rev-vdW-DF2//r2SCAN+rVV10 gives the reaction MoO2Cl2 → MoOCl2* + O* at a full inhibitor layer of (dimethylamino)trimethylsilane (bound by SiMe3(NMe2) → SiC5H14N* + ½ H2; 2.0 per nm²) on Co (0001), bare (1.47 nm² cell) (remark: not checked against measurements) a reaction energy (from the separated reactants to the adsorbed products) of -1.58 eV.
PBEsol + Boltzmann transport with a constant mean free path gives Ba5Ga5Sn in P-6m2 (r2SCAN structure) (remark: the same calculation in r2SCAN missed its lab check; may not be converged) an ordinary weak-field Hall coefficient at 295 K (negative if electron-like) (field along a) of 19.1 ×10⁻¹⁰ m³/C, an ordinary weak-field Hall coefficient at 295 K (negative if electron-like) (field along c) of -6.13 ×10⁻¹⁰ m³/C and an ordinary weak-field Hall coefficient at 295 K (negative if electron-like) (averaged over directions) of 10.7 ×10⁻¹⁰ m³/C.
a collision-limit estimate on r2SCAN-D4//PBE0-D3(BJ) predicts that the gas-phase reaction Sn(vinyl)4 → Sn(vinyl)3 + vinyl (remark: not checked against measurements) has a log10 of an upper bound on the high-pressure rate constant in s⁻¹ (200 °C) of -12.4, a log10 of an upper bound on the high-pressure rate constant in s⁻¹ (300 °C) of -6.9 and a log10 of an upper bound on the high-pressure rate constant in s⁻¹ (400 °C) of -3.0.
rev-vdW-DF2 predicts that the band of the antisymmetric deformation of SiH3 bonded to Ge (2 modes per cell) at the reacting site after the step SiH4(g) → SiH3* + H* (at two bonded surface atoms (bare Ge and bare Ge)) on otherwise hydrogen-terminated Si(110) surface (1.3 nm² cell) (remark: the product may have lower forms) has a harmonic wavenumber (intensity-weighted mean) of 905 cm-1.
detailed balance with unit sticking on RPBE//rev-vdW-DF2 gives AlF3(ads) on NiAl(110) with Al/Ni termination (remark: the same calculation in rev-vdW-DF2 missed its lab check on binding energies) a log10 of the desorption rate constant in s⁻¹ (200 °C) of 4.6, a log10 of the desorption rate constant in s⁻¹ (300 °C) of 6.7 and a log10 of the desorption rate constant in s⁻¹ (400 °C) of 8.1.
r2SCAN ΔSCF predicts that a Ga atom (neighbours O at 1.83, 1.84 and 1.86 Å; H at 1.59 Å; nearest metal Zn at 2.91 Å; 1.59 Å from the defect) at an O vacancy holding one H (charge -1; as H on metal; the missing O was bonded to 1 In, 1 Ga and 1 Zn; nearest metals Ga at 1.8 Å, Zn at 2.1 Å, In at 2.6 Å, Zn at 2.7 Å and Zn at 3.3 Å) in glassy InGaZnO4 (remark: not checked against measurements; a learned potential made the glass; it may ionize in a larger cell; metals trap two of the electrons, and in HSE06 such forms are almost never as stable as charge +1; includes a lasting rearrangement of the glass; without the cell's charged background, about 0.2 eV higher per unit of positive charge) has a core-level Ga 2p binding-energy shift (relative to its element's mean in the defect-free film) of -0.03 eV.
optB88-vdW//rev-vdW-DF2 gives the surface step (CH3)3CN* + O* → CH3C(CH2)(CH3)N* + OH* on the (321) face of molybdenum (remark: not checked against measurements) a reaction energy (each species adsorbed separately) of 0.15 eV.
HSE06 at r2SCAN's lattice predicts that the H_i–V_Ti pair in anatase titanium dioxide in I4_1/amd (charge -3, C1 symmetry, local vibrational mode: the highest of 2, mainly a stretch of O-H) (remark: rough, as the stretch pulls hard on its neighbours) has a harmonic wavenumber of 3405 cm-1.
PBE0-D3(BJ)//ωB97X-D3(BJ) gives the gas-phase dissociative ionization e⁻ + SiMe3(NH2) → SiMe2(NH2) + CH3⁺ + 2 e⁻ (remark: not checked against measurements) a thermochemical threshold energy at 0 K of 13.72 eV.
GGA-PBEsol gives HfO2:Si (Pca2₁, Si on 6.25% of cation sites) ((001) film at 0% biaxial strain, one quasi-random Hf30Si2O64 cell, uniform polarization reversal through the tetragonal structure) (remark: the same calculation in r2SCAN+rVV10 missed its lab check; the tetragonal structure is distorted; real films switch at far lower fields) an intrinsic coercive field from the path's steepest slope (forward) of 12.7 MV/cm and an intrinsic coercive field from the path's steepest slope (backward) of 13.8 MV/cm.
r²SCAN gives brittle cleavage parallel to the (01-12) crystallographic plane of lithium niobate in R3c (LiNbO3-type structure, cut between atomic planes 0.98 Å apart, with Li outermost on one side and O on the other) a rigid separation energy (at a rigid opening of 0.15 Å) of 0.100 J/m², a rigid separation energy (at a rigid opening of 0.3 Å) of 0.328 J/m², a rigid separation energy (at a rigid opening of 0.45 Å) of 0.606 J/m², a rigid separation energy (at a rigid opening of 0.49 Å) of 0.683 J/m², a rigid separation energy (at a rigid opening of 0.6 Å) of 0.895 J/m² and a rigid separation energy (at a rigid opening of 0.8 Å) of 1.252 J/m².
a collision-limit estimate on r2SCAN-D4//PBE0-D3(BJ) gives the gas-phase reaction RuCl4 → RuCl3 + Cl (remark: not checked against measurements; a ground state's spin is unsure) a log10 of an upper bound on the high-pressure rate constant in s⁻¹ (200 °C) of -10.0, a log10 of an upper bound on the high-pressure rate constant in s⁻¹ (300 °C) of -5.1 and a log10 of an upper bound on the high-pressure rate constant in s⁻¹ (400 °C) of -1.7.
r2SCAN+rVV10 gives HfO2:Ti (Pca2₁, Ti on 6.25% of cation sites) ((001) film at -2% biaxial strain, one quasi-random Hf30Ti2O64 cell) (remark: not checked against measurements) a lattice constant a of 5.118 Å, a lattice constant b of 4.899 Å and a lattice constant c of 5.094 Å.
r2SCAN+rVV10 gives the 180-degree domain wall lying in (100) in ferroelectric Pca21 Hf0.5Zr0.5O2 (with the tetragonal pattern reversed and the polar layers in register, cations ordered in planes that alternate along c, at +2% biaxial strain across the polar axis) (remark: not checked against measurements) a calculated band gap (of a single domain, on the supercell's k-mesh) of 4.49 eV, a calculated band gap (with the walls, on the supercell's k-mesh) of 4.43 eV, a valence band edge relative to a single domain's of 0.02 eV and a conduction band edge relative to a single domain's of -0.04 eV.
rev-vdW-DF2 on r2SCAN+rVV10 geometries predicts that the reaction Si-O + HCl → Si-Cl + H-O of one molecule with one Si-O bond in porous organosilicate glass (SiCOH) with two methyl groups to three Si (modelled as Si27C18O45H54) (mean over 3 typical bonds) (remark: barely checked against measurements; the glass is a bond-switching model; probably about 0.2 eV too low, to judge by coupled cluster on molecules) has a transition-state energy (relative to the free gas and the empty glass) of 1.16 eV and an activation barrier (from the molecule's lowest state beside the bond) of 1.54 eV.
r2SCAN+rVV10 gives SiF2 adsorbed on amorphous SiO2 with 4.1 OH per nm² (coverage 0.69 per nm², reacted: its Si on 1 O and 1 Si, inserted into a surface bond, and in the surface 1 Si-O bond opened) (remark: this method missed its lab check; one small patch, and a learned potential made the glass; the surface is metastable, as it has a lower form; other products may be lower) a reactive adsorption energy from the gas (negative if exothermic) of -1.83 eV.
ωB97M-V//ωB97X-D3(BJ) predicts that the gas-phase reaction HfCp2Cl2 + SiH3OH → Hf(OSiH3)CpCl2 + CpH (second reactant: a molecular model of a lone silanol, in its smallest model; surface modeled: silica) (remark: not checked against measurements; part of the path wasn't followed, so the barrier may be higher) has an activation enthalpy at 298 K (from separated reactants, singlet path) of 59.4 kJ/mol.
transition-state theory with Eckart tunneling on PBE0-D3(BJ)//ωB97X-D3(BJ) gives the gas-phase abstraction Ta(CH3)3Cl2 + SiH3 → Ta(CH3)3Cl + SiH3Cl (remark: not checked against measurements; part of the path wasn't followed, so the barrier may be higher; overstated, as the saddle lies below the reactants; strong spin-orbit coupling is left out) a log10 of the rate constant in cm³ molecule⁻¹ s⁻¹ (100 °C, high-pressure limit) of -11.9, a log10 of the rate constant in cm³ molecule⁻¹ s⁻¹ (200 °C, high-pressure limit) of -12.2, a log10 of the rate constant in cm³ molecule⁻¹ s⁻¹ (300 °C, high-pressure limit) of -12.3 and a log10 of the rate constant in cm³ molecule⁻¹ s⁻¹ (400 °C, high-pressure limit) of -12.4.
PBEsol + Landauer transport predicts that Ag substituting for Al at the Σ5 (310)[001] symmetric tilt grain boundary in CsCl-type RuAl (3.55 solute atoms per nm²) (remark: the same calculation in r2SCAN missed its lab check on pure metals' clean boundaries; the functionals differ widely on the added resistance; may not be converged) has a specific resistance added to the clean boundary's of 0.13 fΩ m², a specific resistance of 2.37 fΩ m², a mean electron reflection probability of 75.7 % and a Landauer conductance per area of 0.3190 ×10¹⁵ S/m².
ωB97M-V/SMD//B3LYP-D4 gives the wet-etch step in which aqueous HF2⁻ and NH4⁺ together break the Si-O bond of the SiO2 model Si(OH)F2-OSi(OH)3 (3 further explicit waters, etchant at 1 mol/L, its parts already together, associative path) (remark: this method missed its lab check; the change with temperature is unreliable) a Gibbs energy barrier at 80 °C (largest rise from the reactants or any minimum reached first) of 38.3 kJ/mol and a log10 of the Eyring rate per bond in s⁻¹ (80 °C, 1 mol/L of preassociated etchant) of 7.2.
r2SCAN+rVV10 gives the 3-cation-layer free-standing (0001) slab of hexagonal wurtzite ZnO (P63mc) (bare, faces named by its polarization as cut) (remark: not checked against measurements; the film left that phase as it relaxed, and what it became depends on the search) a spacing between cation layers 1 and 2 (counted from the polarization's positive face) of 2.378 Å and a spacing between cation layers 2 and 3 (counted from the polarization's positive face) of 2.381 Å.
ωB97M-V//r2SCAN+rVV10 with a CCSD(T) cluster correction predicts that the reaction N-SiH3* + NH3 + NH3 → N-SiH2(NH2)* + H2 + NH3 (co-reactant's ligand exchange; following N-H* + SiH3(NiPr2) → N-SiH3* + HNiPr2; the grafted Si is bonded to one NH of the surface) on beta-Si3N4 (0001) surface, 6.0 NH2/nm² + 6.0 NH/nm² (1.50 nm² cell) (remark: r2SCAN+rVV10 missed its lab check on barriers) has an activation barrier (from the adsorbed state) of 1.40 eV, a transition-state energy (relative to the separated reactants) of 0.73 eV and a reverse barrier (from the adsorbed products) of 1.62 eV.
PBE0-D3(BJ)/SMD//B3LYP-D4 gives Ge cluster model Ge(GeH3)2(OH)-GeH3 undergoing Ge-Ge oxidation by peroxyacetic acid in water (3 further explicit waters, etchant at 1 mol/L, one-step oxidation) (remark: this method missed its lab check; B3LYP-D4 and ωB97M-V disagree, so the saddle may be misplaced; ωB97M-V's barriers for Ge and SiGe are far above those from measured etch rates) a Gibbs energy barrier at 25 °C (largest rise from the reactants or any minimum reached first) of 113.4 kJ/mol and a log10 of the Eyring rate per bond in s⁻¹ (25 °C, 1 mol/L of etchant) of -7.1.
GGA-PBEsol gives the V_Pt–Cu_Pt pair in platinum (in the lowest form on its migration path) (remark: a rival form or path lies close; this method missed its lab check) a lowest principal value of the elastic dipole (positive if it expands the crystal) of -17.9 eV, a middle principal value of the elastic dipole (positive if it expands the crystal) of -17.7 eV and a highest principal value of the elastic dipole (positive if it expands the crystal) of -17.7 eV.